DFT results

* Tl₄TiO₄(110) (P4₂/n, no. 86): r²SCAN+rVV10 surface energy σ 0.28 J/m²
* InVO₃ (Pnma, no. 62): r²SCAN+U E_f -2.17 eV per atom
* Pt₃Te₂ (R3̄m, no. 166): r²SCAN+rVV10 calculated density 12.78 g/cm3, E_compound − E_competing phases 92 meV per atom, atomisation energy per atom 4.88 eV per atom, DOS at EF 0.49 per eV per atom
* KLiSi10O21 (P2/c): hybrid DFT (HSE06) theoretical energy gap 6.58 eV
* NaNiAsO4 (R-3): r²SCAN+U calculated density 3.91 g/cm3, E_compound − E_competing phases -9 meV per atom
* CaTa₂O₆ (calcium metatantalate) (Pbcn, no. 60), (010) slab, against: InP: HSE06, as a correction to r²SCAN (remark: about 0.6 eV less on a face of like energy) ionisation energy calculated with HSE06 8.80 eV, HSE06 electron affinity 2.78 eV
* ordered NaLiRh₂Pd₄Ge₁.₅Si₁.₅ (C2/m, no. 12): DFT (r2SCAN) E_f -0.53 eV per atom
* Ti3Ni12Al (Im-3m): DFT (r2SCAN) modulus of rigidity 99 GPa, E-modulus 256 GPa
* K₂Li₂Zn₃S₅ (I4̄, no. 82): DFT (r2SCAN) ε∞ (r2SCAN) 3.96
* ZnInGa2As3Te (Cmc21): DFT (r2SCAN) incompressibility 60 GPa
* Ti₁₇Ta₃PtAu₁₁C₁₆(0001) (P3̄m1, no. 164): RPBE (remark: on the PtAu3 side of (0001), nearest to Pt) activation barrier Ea for dissociating gaseous H₂ on the surface, calculated with the RPBE functional 0.11 eV
* PdSn₂ (P4/mbm, no. 127): DFT (r2SCAN) incompressibility 92 GPa